Calculated properties

When gaseous ScCl3(C2H4)⁻ (doublet, anion of: trichloro(ethylene)scandium) is calculated with ωB97X-D3(BJ), the min ∠Cl-Sc-Cl is 108 deg and the widest Cl–Sc–Cl angle is 117 deg.